TaZn4Cd11Te16 (space group No. 8) by r2SCAN+rVV10 (remark: the magnetic order is undecided) → net magnetic moment μ 0.09 Bohr magnetons per atom
Ga2Ta3N (space group No. 213), (1 1 1) slab, slab: large by RPBE → RPBE-calculated adsorption energy E_ads for CO -1.69 eV
Sn3PtBa (space group No. 107) by r²SCAN → mean energy for a set of vacant lattice sites 1.29 eV
CdCa2S3 (space group No. 43) by r²SCAN → depth of the hole polaron level 1.02 eV, EST (hole) 0.31 eV